First-principles data

At the r²SCAN+SOC level, monoclinic ZrTaW2C4 (P2_1/m, monoclinic) shows an electronic density of states near the Fermi level (within about 0.4 eV) of 0.236 states/eV per atom.
According to vdW-DF2, rhombohedral BaAg3Te3 (R-3, rhombohedral) has an electronic density of states near the Fermi level (within about 0.4 eV) of 0.605 states/eV per atom.